Computed values

| compound | system | functional | remark | Ga–H bond length in charge state +1 [Å] | harmonic Ga–H stretching wavenumber in charge state +1 [cm-1] | anharmonic gallium-hydrogen stretching wavenumber, charge +1 [cm-1] | harmonic Ga-D stretch wavenumber at charge state +1 [cm-1] | anharmonic Ga-D stretch wavenumber at charge state +1 [cm-1] |
|---|---|---|---|---|---|---|---|---|
| an As vacancy with added 2 H near the interface of Al2O3 on As-terminated In0.5Ga0.5As(001) | 1.1 Å into the In0.5Ga0.5As from interface 1, the upper As-terminated (001) face of In0.5Ga0.5As against Al2O3 | r2SCAN | one site in one model; this method missed its lab check | 1.585 | 1777 | 1704 | 1266 | 1229 |